Task: estimate the r2SCAN+D4 result for LiZn2O2(OH) (space group No. 36).
Answer: rigidity modulus 29 GPa and Young's modulus E 79 GPa

Task: estimate the r2SCAN+rVV10 result for the (01-12) surface of In7AsP6 (space group R3).
Answer: γ_surf 0.9 J/m²

Q: What does r2SCAN+U give for GeMoO5 (space group P4/n)?
A: The crystal density is 4.74 g/cm3 and the E_hull (compound itself excluded from the hull) is 54 meV atom⁻¹.

Task: estimate the r2SCAN+rVV10 result for the (111) surface of vacancy-ordered double perovskite cesium hafnium iodide.
Answer: ionization potential (semilocal DFT) 5.70 eV and CBM depth below vacuum (semi-local functional) 3.34 eV

Q: What does r2SCAN+rVV10 give for ZnBeSe2 (zinc beryllium selenide) (space group No. 33)?
A: The crystal density is 4.93 g/cm3, the E_hull (compound itself excluded from the hull) is 12 meV atom⁻¹ and the cohesive energy is 3.62 eV per atom.

Task: estimate the r2SCAN+rVV10 result for Hf15N16 (hafnium nitride) (space group No. 229).
Answer: elongation of the equilibrium crystal shape 1, equilibrium morphology flatness 1, area-averaged γ of the equilibrium crystal shape (ECS) 1.95 J/m² and ΔEf (5 nm particle) -1.764 eV per atom

Task: estimate the r2SCAN+U result for MgV3O8 (magnesium vanadium oxide) (space group No. 14).
Answer: E_f -2.5 eV per atom

Q: What does r²SCAN give for the (102) surface of Be8Se3S5 (space group P-4)?
A: The γ_surf is 0.6 J/m².

Q: What does G0W0 with spin-orbit coupling give for 2H-tungsten disulfide?
A: The calculated energy band gap is 1.5 eV.
In experiments on WS2 (P63/mmc), the band gap is 1.35 eV (indirect, bulk).

Q: What does r2SCAN+U give for K2MnAlO4 (space group I-4)?
A: The crystal density is 3.22 g/cm3 and the E_hull (compound itself excluded from the hull) is 82 meV atom⁻¹.

Q: What does HSE06 give for zinc pyroarsenate (space group No. 147)?
A: The calculated minimum direct band gap is 2.71 eV and the calculated energy gap including spin-orbit interaction is 2.48 eV.

Q: What does r2SCANh give for Ca2SnSb(SO4)6 (space group No. 146) (spin-unpolarized)?
A: The E_f is -1.8 eV per atom.